Calculated properties

Formula & Symmetry & System & Functional & Remark & Result \\
\hline
low-density amorphous structure of InGaZnO4 at 5.24 grams per cubic centimetre & - & O atom (of a hydroxyl; neighbours Zn at 2.01 Å (which has 4 O), Zn at 2.10 Å (4 O), Zn at 2.19 Å (4 O); H at 0.988 Å; 0.99 Å from the defect) at interstitial H (charge -1; as a hydroxyl; nearest metals Zn at 2.4 Å, Zn at 2.5 Å, Zn at 2.6 Å, In at 3.1 Å and Ga at 3.3 Å) & HSE06 ΔSCF on r2SCAN geometries & a learned potential made the glass; metals trap two of the electrons, and in HSE06 such forms are almost never as stable as charge +1; includes a lasting rearrangement of the glass; without the cell's charged background, about 0.2 eV higher per unit of positive charge & core-level O 1s binding-energy shift (relative to its element's mean in the defect-free film) 0.98 eV \\
hydroxylated (-111) face of monoclinic-phase HfO2 bearing 2.3 terminal and 2.3 bridging OH groups per square nanometer & - & O atom (bonded to H and C; donating an H bond to O) of intact adsorbed acetic acid, adsorption density 0.76 nm⁻² & r2SCAN ΔSCF on r2SCAN+rVV10 geometries & not checked against measurements; at best metastable, as a reacted form is lower & core-level O 1s binding-energy shift (relative to O bonded to H and C in gaseous AcOH) -1.88 eV; initial-state part of the O 1s shift (relative to O bonded to H and C in gaseous AcOH) -0.10 eV; final-state (screening) part of the O 1s shift (relative to O bonded to H and C in gaseous AcOH) -1.78 eV \\
c-indium oxide & - & indium-site zirconium paired with an oxygen self-interstitial, charge +1, on the In site with 6 O at 2.13 to 2.23 Å, atom: O with 1 O at 1.48 Å, 1 Zr at 2.14 Å and 2 In at 2.18 to 2.30 Å, bonded to the defect's own O & r2SCAN ΔSCF & such values missed their lab check & core-level O 1s binding-energy shift (relative to the perfect crystal) 2.99 eV; initial-state part of the O 1s shift (relative to the perfect crystal) 2.66 eV; final-state (screening) part of the O 1s shift (relative to the perfect crystal) 0.33 eV \\
α-quartz SiO2 & P3221 & S on O's site next to interstitial O, charge 0, atom: O with 1 Si at 1.63 Å and 1 S at 1.69 Å, 1.7 Å from the defect & PBEsol ΔSCF on r2SCAN geometries & such values missed their lab check & core-level O 1s binding-energy shift (relative to the perfect crystal) -0.07 eV \\
(010) β-Ga2O3 hydroxylated to 5.8 bridging and 5.8 terminal OH/nm² & - & O atom (in ClMoO2; bonded to Mo, and to Ga of the surface; accepting an H bond from O) of the adsorbed product of the step O-H* + MoO2Cl2 → O-MoO2Cl* + HCl, adsorption density 0.73 nm⁻² & HSE06 ΔSCF on r2SCAN+rVV10 geometries & not checked against measurements; the product may have lower forms & core-level O 1s binding-energy shift (relative to O bonded to Mo in gaseous MoO2Cl2) -2.15 eV \\
Rh(111) (clean surface) & - & O atom (bonded to H and C) of intact adsorbed acetic acid, adsorption density 1.01 nm⁻² & RPBE ΔSCF on r2SCAN+rVV10 geometries & not checked against measurements & core-level O 1s binding-energy shift (relative to O bonded to H and C in gaseous AcOH, after adding the adsorbate-free surface's work function) -2.01 eV \\
hexagonal lanthanum oxide & P-3m1, trigonal & lanthanum-site antimony, charge +2, on the O site with 4 La at 2.37 to 2.45 Å, atom: O with 1 Sb at 2.07 Å and 4 La at 2.63 to 2.92 Å, 2.1 Å from the defect & PBEsol ΔSCF on r2SCAN geometries & such values missed their lab check & core-level O 1s binding-energy shift (relative to the same site in the perfect crystal) 0.93 eV; core-level O 1s binding-energy shift (relative to the mean over O's sites in the perfect crystal) 0.68 eV \\
TiN(111) with a mixed O/OH termination (O:OH = 2:1) filling all sites of the next N layer & - & O atom (bonded to Ru) of intact adsorbed RuO4, adsorption density 1.08 nm⁻² & RPBE ΔSCF on r2SCAN+rVV10 geometries & not checked against measurements; an idealized termination; partly dissociated, with a bond stretched by over 18%; a bond of the surface opens; a charge-transfer final state, so the main line may lie higher & core-level O 1s binding-energy shift (relative to O bonded to Ru in gaseous RuO4, after adding the adsorbate-free surface's work function) -5.56 eV \\